First-principles data

a-InGaZnO4, O atom (bonded to 2 In and 2 Zn; 2.75 Å from the defect) at an O vacancy holding two H (charge 0; as two H on metals; the missing O was bonded to 3 In and 1 Zn; nearest metals In at 2.1 Å, In at 2.3 Å, Zn at 2.3 Å, In at 2.4 Å and Zn at 2.9 Å) / r²SCAN (remark: not checked against measurements; a learned potential made the glass; includes a lasting rearrangement of the glass; with the core hole its sign may differ) / initial-state ΔBE(O 1s) vs. the O mean in the defect-free film: -0.06 eV / O 1s binding energy shift without final-state effects, relative to the same atom in the absence of the defect: 0.03 eV